Relaxed structures from a DFT study of BCl3 adsorbed on bare ZrN(100)

They can include metastable forms and reference structures, such as a clean host or a free molecule. Learned potentials proposed many of the starting structures, and made any amorphous part.

A slab (BCl3N52Zr52), relaxed in rev-vdW-DF2 with the first 52 atoms held:
108
Lattice="11.6754 0 0 0 11.6754 0 0 0 28.014" pbc="T T F"
N 0 0 5.003
Zr 2.245 0.449 5.003
N 4.49 0.898 5.003
Zr 6.735 1.348 5.003
N 8.982 1.796 5.003
Zr 11.227 2.245 5.003
N 1.796 2.694 5.003
Zr 4.042 3.144 5.003
N 6.287 3.593 5.003
Zr 8.532 4.042 5.003
N 10.777 4.49 5.003
Zr 1.348 4.939 5.003
N 3.593 5.389 5.003
Zr 5.838 5.838 5.003
N 8.083 6.287 5.003
Zr 10.328 6.735 5.003
N 0.898 7.185 5.003
Zr 3.144 7.634 5.003
N 5.389 8.083 5.003
Zr 7.634 8.532 5.003
N 9.879 8.982 5.003
Zr 0.449 9.43 5.003
N 2.694 9.879 5.003
Zr 4.939 10.328 5.003
N 7.185 10.777 5.003
Zr 9.43 11.227 5.003
Zr 0 0 7.293
N 2.245 0.449 7.293
Zr 4.49 0.898 7.293
N 6.735 1.348 7.293
Zr 8.982 1.796 7.293
N 11.227 2.245 7.293
Zr 1.796 2.694 7.293
N 4.042 3.144 7.293
Zr 6.287 3.593 7.293
N 8.532 4.042 7.293
Zr 10.777 4.49 7.293
N 1.348 4.939 7.293
Zr 3.593 5.389 7.293
N 5.838 5.838 7.293
Zr 8.083 6.287 7.293
N 10.328 6.735 7.293
Zr 0.898 7.185 7.293
N 3.144 7.634 7.293
Zr 5.389 8.083 7.293
N 7.634 8.532 7.293
Zr 9.879 8.982 7.293
N 0.449 9.43 7.293
Zr 2.694 9.879 7.293
N 4.939 10.328 7.293
Zr 7.185 10.777 7.293
N 9.43 11.227 7.293
N 0.002 0.007 9.594
Zr 2.237 0.434 9.586
N 4.485 0.894 9.616
Zr 6.736 1.352 9.574
N 8.982 1.791 9.61
Zr 11.227 2.23 9.578
N 1.795 2.696 9.61
Zr 4.048 3.141 9.575
N 6.286 3.59 9.61
Zr 8.524 4.042 9.574
N 10.778 4.492 9.612
Zr 1.349 4.952 9.584
N 3.591 5.395 9.611
Zr 5.837 5.831 9.575
N 8.087 6.287 9.61
Zr 10.329 6.753 9.577
N 0.896 7.185 9.614
Zr 3.135 7.643 9.577
N 5.392 8.084 9.611
Zr 7.651 8.532 9.588
N 9.878 8.985 9.618
Zr 0.447 9.44 9.63
N 2.695 9.878 9.617
Zr 4.922 10.327 9.588
N 7.184 10.776 9.615
Zr 9.446 11.218 9.586
Zr 11.658 0.107 11.821
Zr 4.488 0.907 11.778
Zr 8.966 1.795 11.772
Zr 1.806 2.713 11.774
Zr 6.286 3.59 11.779
Zr 10.771 4.48 11.771
Zr 3.602 5.392 11.772
Zr 8.085 6.272 11.773
Zr 0.909 7.11 11.791
Zr 5.405 8.074 11.774
Zr 9.794 8.958 11.835
Zr 2.783 9.881 11.834
Zr 7.171 10.783 11.779
N 2.259 0.464 11.881
N 6.734 1.353 11.911
N 11.22 2.264 11.902
N 4.05 3.144 11.911
N 8.524 4.04 11.91
N 1.349 4.943 11.919
N 5.84 5.826 11.909
N 10.323 6.715 11.86
N 3.158 7.614 11.861
N 7.627 8.522 11.926
N 4.949 10.327 11.927
N 9.412 11.232 11.882
N 0.443 9.467 12.191
B 0.416 9.604 13.641
Cl 0.05 11.428 14.42
Cl 10.688 8.572 14.489
Cl 2.106 9.191 14.491

A slab (BCl3N52Zr52), relaxed in vdW-DF2 with the first 52 atoms held:
108
Lattice="11.9497 0 0 0 11.9497 0 0 0 28.672" pbc="T T F"
N 0 0 5.12
Zr 2.298 0.46 5.12
N 4.596 0.92 5.12
Zr 6.894 1.379 5.12
N 9.192 1.838 5.12
Zr 11.49 2.298 5.12
N 1.838 2.758 5.12
Zr 4.137 3.217 5.12
N 6.435 3.677 5.12
Zr 8.733 4.137 5.12
N 11.03 4.596 5.12
Zr 1.379 5.056 5.12
N 3.677 5.515 5.12
Zr 5.975 5.975 5.12
N 8.273 6.435 5.12
Zr 10.571 6.894 5.12
N 0.92 7.353 5.12
Zr 3.217 7.813 5.12
N 5.515 8.273 5.12
Zr 7.813 8.733 5.12
N 10.111 9.192 5.12
Zr 0.46 9.651 5.12
N 2.758 10.111 5.12
Zr 5.056 10.571 5.12
N 7.353 11.03 5.12
Zr 9.651 11.49 5.12
Zr 0 0 7.464
N 2.298 0.46 7.464
Zr 4.596 0.92 7.464
N 6.894 1.379 7.464
Zr 9.192 1.838 7.464
N 11.49 2.298 7.464
Zr 1.838 2.758 7.464
N 4.137 3.217 7.464
Zr 6.435 3.677 7.464
N 8.733 4.137 7.464
Zr 11.03 4.596 7.464
N 1.379 5.056 7.464
Zr 3.677 5.515 7.464
N 5.975 5.975 7.464
Zr 8.273 6.435 7.464
N 10.571 6.894 7.464
Zr 0.92 7.353 7.464
N 3.217 7.813 7.464
Zr 5.515 8.273 7.464
N 7.813 8.733 7.464
Zr 10.111 9.192 7.464
N 0.46 9.651 7.464
Zr 2.758 10.111 7.464
N 5.056 10.571 7.464
Zr 7.353 11.03 7.464
N 9.651 11.49 7.464
Zr 2.275 0.432 9.82
Zr 6.895 1.383 9.803
Zr 11.49 2.266 9.781
Zr 4.147 3.211 9.804
N 6.435 3.673 9.844
Zr 8.722 4.131 9.802
Zr 1.385 5.059 9.795
Zr 5.975 5.96 9.801
N 8.281 6.435 9.849
Zr 10.581 6.917 9.806
Zr 3.198 7.822 9.809
N 5.516 8.269 9.849
Zr 7.833 8.735 9.813
Zr 5.038 10.57 9.813
Zr 9.684 11.477 9.82
N 4.583 0.914 9.857
N 9.198 1.826 9.854
N 1.834 2.752 9.863
N 11.032 4.588 9.859
N 3.678 5.521 9.851
N 0.915 7.366 9.855
N 10.12 9.193 9.889
Zr 0.459 9.654 9.904
N 2.751 10.105 9.889
N 7.358 11.03 9.853
N 0.003 11.945 9.914
N 2.302 0.465 12.131
Zr 4.605 0.941 12.067
Zr 9.16 1.835 12.063
N 11.478 2.324 12.068
Zr 1.859 2.778 12.066
Zr 6.436 3.672 12.068
Zr 11.014 4.563 12.053
Zr 3.705 5.499 12.062
Zr 8.276 6.407 12.059
N 10.555 6.858 12.111
Zr 0.938 7.215 12.149
N 3.247 7.786 12.11
Zr 5.547 8.252 12.058
Zr 7.318 11.038 12.063
N 9.646 11.5 12.132
N 6.895 1.384 12.186
N 4.149 3.21 12.187
N 8.726 4.132 12.18
N 1.388 5.021 12.197
N 5.974 5.96 12.177
N 7.806 8.72 12.205
Zr 9.977 9.187 12.164
Zr 2.89 10.134 12.164
N 5.065 10.573 12.205
Zr 11.928 0.156 12.333
N 0.455 9.678 12.27
B 0.573 9.069 13.611
Cl 10.842 9.182 14.741
Cl 2.09 9.812 14.742
Cl 11.834 0.67 14.795
